First-principles data

Task: estimate the r²SCAN+rVV10 result for non-polar orthorhombic (Pbcn) HfO2 with Y on 6.25% of the cation sites, compensating vacancies on 1.56% of the O sites and uncompensated vacancies on 1.56% of the O sites (zero external stress, random alloy modelled by one Hf<sub>30</sub>Y<sub>2</sub>O<sub>62</sub> SQS) (remark: not checked against measurements; an electronic state is unsure).
Answer: smallest pseudocubic lattice constant 4.941 Å, b<sub>pc</sub> (a<sub>pc</sub> ≤ b<sub>pc</sub> ≤ c<sub>pc</sub>) 5.201 Å and largest of the three pseudocubic cell lengths 5.679 Å

Q: What does DFT (LDA) give for Al-doped tetragonal (P42/nmc) HfO<sub>2</sub> with Al on 6.25% of cation sites and compensating vacancies on 1.56% of O sites (epitaxially strained to the (111) plane of the polar phase at -2% biaxial strain, in its own lowest-energy orientation, single Hf<sub>30</sub>Al<sub>2</sub>O<sub>63</sub> SQS) (remark: not checked against measurements; the tetragonal cell is distorted, and is tetragonal only on average)?
A: The smallest pseudocubic lattice constant is 4.989 Å, the b<sub>pc</sub> (a<sub>pc</sub> ≤ b<sub>pc</sub> ≤ c<sub>pc</sub>) is 5.001 Å and the largest of the three pseudocubic cell lengths is 5.107 Å.

Q: What does DFT (LDA) give for the P21/c monoclinic phase of ZrO<sub>2</sub> with La dopants at 12.5% of cation sites and charge-neutralizing O vacancies at 3.12% of sites (epitaxially strained to the (001) plane of the polar phase at 0% biaxial strain, in its own lowest-energy orientation, single Zr<sub>28</sub>La<sub>4</sub>O<sub>62</sub> SQS) (remark: not checked against measurements)?
A: The smallest pseudocubic lattice constant is 5.094 Å, the b<sub>pc</sub> (a<sub>pc</sub> ≤ b<sub>pc</sub> ≤ c<sub>pc</sub>) is 5.204 Å and the largest of the three pseudocubic cell lengths is 5.327 Å.

Task: estimate the DFT-PBEsol result for antipolar orthorhombic (Pbca) HfO2 with Y on 6.25% of the cation sites, Ce on 3.12% of the cation sites and compensating vacancies on 1.56% of the O sites (stress-free, one quasi-random Hf29Y2CeO63 cell).
Answer: smallest pseudocubic lattice constant 5.024 Å, b<sub>pc</sub> (a<sub>pc</sub> ≤ b<sub>pc</sub> ≤ c<sub>pc</sub>) 5.085 Å and largest of the three pseudocubic cell lengths 5.234 Å